wurtzite BeO in P63mc, F on O's site next to interstitial H, charge -2, Cs symmetry; RPBE at r²SCAN's lattice; mean distance from H to 2 Be neighbours (for the defect's H, 104-site cell, one k-point) 1.409 Å; bond length F-Be (the shortest at the defect, 104-site cell, one k-point) 1.474 Å